DFT results

According to hybrid DFT (HSE06), Zr4MoGe3 in I4/mcm has a density of states within about 0.4 eV of the Fermi energy of 0.403 states/eV per atom.

At the DFT (PBEsol) level, tetragonal Ca$_{2}$Cu$_{4}$Zn$_{3}$Al in P$\bar{4}$m2 shows a density of states within about 0.4 eV of the Fermi energy of 0.449 states/eV per atom.

At the hybrid DFT (HSE06) level, Sn substituting for Mg in MgAu3Cu in C2/c (1 in 6) shows a density of states within about 0.4 eV of the Fermi energy of 0.234 states/eV per atom.

At the hybrid DFT (HSE06) level, Ge incorporated on the Ga sublattice (GeGa) (site 4 of 4) in triclinic Ga$_{7}$Al$_{3}$ in P$\bar{1}$ (1 in 28) (remark: doubtful: the cells may differ in a second way, such as a distortion that only some of them made, so their differences needn't come from the stated change) shows a density of states within about 0.4 eV of the Fermi energy of 0.323 states/eV per atom.

According to LDA+SOC, cubic Hf$_{4}$BN$_{3}$ in Pm$\bar{3}$m has a density of states within about 0.4 eV of the Fermi energy of 0.276 states/eV per atom.

According to DFT (PBEsol), Ti incorporated on the Ta sublattice (TiTa) in rhombohedral TaNbCo$_{3}$Cu in R3m (1 in 4) has a density of states within about 0.4 eV of the Fermi energy of 1.348 states/eV per atom.

According to hybrid DFT (HSE06), Hg incorporated on the Al sublattice (HgAl) in cubic TiCu$_{2}$Al in Fm$\bar{3}$m (1 in 8) has a density of states within about 0.4 eV of the Fermi energy of 0.285 states/eV per atom.

According to hybrid DFT (HSE06), Ru substituting for Ti in L12 TiPt3 in Pm-3m (1 in 8) (remark: doubtful) has a density of states within about 0.4 eV of the Fermi energy of 0.275 states/eV per atom.

At the hybrid DFT (HSE06) level, Mo incorporated on the Zr sublattice (MoZr) (14-fold site) in orthorhombic Zr$_{3}$GeN in Cmcm (1 in 18) shows a density of states within about 0.4 eV of the Fermi energy of 0.335 states/eV per atom.

According to DFT (r2SCAN), Pt incorporated on the Ni sublattice (PtNi) in rhombohedral Sc$_{4}$Ni$_{2}$ZnGa in R$\bar{3}$m (1 in 8) has a density of states within about 0.4 eV of the Fermi energy of 0.628 states/eV per atom.

At the DFT (r2SCAN) level, a neutral vacant La site (VLa) (site 4 of 5) in tetragonal MgLa$_{12}$Al$_{3}$ in P4/mmm (32-atom cell) shows a density of states within about 0.4 eV of the Fermi energy of 1.194 states/eV per atom.

According to SCAN, tetragonal Mg$_{8}$Bi in I4/mmm has a density of states within about 0.4 eV of the Fermi energy of 0.384 states/eV per atom.

At the DFT (PBEsol) level, monoclinic Y$_{5}$AgSe$_{3}$S in Cm shows a density of states within about 0.4 eV of the Fermi energy of 0.497 states/eV per atom and a mixing enthalpy with respect to C2/m Y$_{5}$AgSe$_{4}$ and C2/m Y$_{5}$AgS$_{4}$ of 2.813 meV per atom.

At the DFT (PBEsol) level, Ca incorporated on the Cr sublattice (CaCr) (12-fold site) in cubic Cr$_{23}$C$_{6}$ in Fm$\bar{3}$m (1 in 23) shows a density of states within about 0.4 eV of the Fermi energy of 0.830 states/eV per atom.

According to DFT (r2SCAN), a neutral vacant P site (VP) in tetragonal YPd$_{4}$P$_{2}$ in P4$_{2}$/mnm (28-atom cell) has a density of states within about 0.4 eV of the Fermi energy of 0.544 states/eV per atom.

According to hybrid DFT (HSE06), Hf substituting for Ti in ScTi2Al4 in I4/mmm (1 in 8) has a density of states within about 0.4 eV of the Fermi energy of 0.612 states/eV per atom.

At the DFT-LDA level, rhombohedral MoAl$_{5}$ in R$\bar{3}$c shows a density of states within about 0.4 eV of the Fermi energy of 0.276 states/eV per atom.

At the DFT (r2SCAN) level, a neutral Sn vacancy (site 1 of 3) in La2Pt3AgSn4 in P-4m2 (30-atom cell) shows a density of states within about 0.4 eV of the Fermi energy of 0.483 states/eV per atom.

According to DFT (PBEsol), WTi3Mo2C6 in C2/m has a density of states within about 0.4 eV of the Fermi energy of 0.331 states/eV per atom.

At the DFT (r2SCAN) level, ZrWN2 in P-6 shows a density of states within about 0.4 eV of the Fermi energy of 0.160 states/eV per atom.

According to hybrid DFT (HSE06), trigonal Zr$_{3}$IrCoNiAl$_{3}$ in P3 has a density of states within about 0.4 eV of the Fermi energy of 0.396 states/eV per atom.

At the DFT (r2SCAN) level, orthorhombic La$_{2}$Ni$_{3}$Pd$_{4}$ in Fmmm shows a density of states within about 0.4 eV of the Fermi energy of 0.837 states/eV per atom.

According to DFT (PBEsol), Cd incorporated on the Ni sublattice (CdNi) in tetragonal FePt$_{2}$Ni in P4/mmm (25% Cd) has a density of states within about 0.4 eV of the Fermi energy of 0.929 states/eV per atom, an electron spin polarization in an energy window around E$_{F}$ of -56.86 %, a total spin moment m$_{s}$ of the cell of 17.54 Bohr magnetons and a maximum local spin moment of 3.173 Bohr magnetons.

According to DFT (PBEsol), Cu incorporated on the Fe sublattice (CuFe) in rhombohedral Ru$_{2}$FeAl in R$\bar{3}$m (1 in 8) has a density of states within about 0.4 eV of the Fermi energy of 0.749 states/eV per atom, an electron spin polarization in an energy window around E$_{F}$ of 6.19 %, a total spin moment m$_{s}$ of the cell of 3.414 Bohr magnetons and a maximum local spin moment of 2.746 Bohr magnetons.